DFT results

Task: estimate the r2SCAN+rVV10 result for MoSSe3Ti in Pm, no. 6.
Answer: average Mo-site bond length (6 nearest neighbors) 2.530 Å